Computed values

compound & symmetry & system & theory & remark & result \\
\hline
Y3PdIn2Al3 & P31m & neutral H interstitial, 27-atom cell, from the pure elements & r²SCAN+rVV10 & - & formation energy E_f 0.00 eV \\
V3Mo8 & C2/m & (100) surface, 9.4 Å film & BEEF-vdW & doubtful: it includes the strain energy of another functional's geometry & E_surf 3.13 J m-2 \\
ZrTiSb2 & P21 & (100) surface, 11.0 Å film & DFT (r2SCAN) & - & vacuum work function 4.06 eV \\
Sc2GaAl3N6 & #99 & aluminum-site indium (site 3 of 3), sublattice concentration 1/12 & r²SCAN+rVV10 & - & substitution energy 3.24 eV \\
Pd3Cu2In(010) surface & #65 & thickness t = 12.3 Å & hybrid DFT (HSE06) & - & vacuum work function 4.45 eV \\
PbSnSSe & #12 & - & N12 & doubtful: the cell's symmetry or starting geometry may have kept it from a lower structure & cell volume per atom 26.4 Å3/atom \\
Fe2Ni3Al3 & Amm2 & - & hybrid DFT (HSE06) & - & DOS within ~0.4 eV of EF 0.211 states/eV per atom; spin polarisation in the vicinity of the Fermi level 14.83 %; maximum site-projected spin moment 3.305 μ_B \\
SrCaNb2O6 & #121 & - & DFT (r2SCAN) & - & DOS within ~0.4 eV of EF 0.287 states/eV per atom \\
Mg3WO6 & #14 & tungsten-site vanadium, sublattice concentration 1/4 & DFT (r2SCAN) & - & lattice constant a 5.080 Å; cell parameter along the b axis 5.294 Å; unit-cell parameter c 9.037 Å; average distance from the dopant site to its 6 nearest neighbors 1.875 Å; per-atom volume change ΔV/V0 -1.049 % \\
TiNi3Ge2 & #194 & - & HISS & - & DOS within ~0.4 eV of EF 0.457 states/eV per atom \\
Zr3Ti3Ge2Si & #189 & - & MS-B86bl & - & calculated E_gap 0.00 eV \\
Sr5Ga2Al3Sn & #187 & - & DFT (LDA) & - & DOS within ~0.4 eV of EF 0.399 states/eV per atom \\